Simulation summary

Formula, Space group, Functional, Minimum first-shell distance around Al [Å], Distance from aluminum to the furthest atom in its first coordination sphere [Å]
In3Ga2AlN6, Cm, GGA-PBE, 1.920, 1.990
AlGa2InSb4, Cm, GGA-PBE, 2.692, 2.727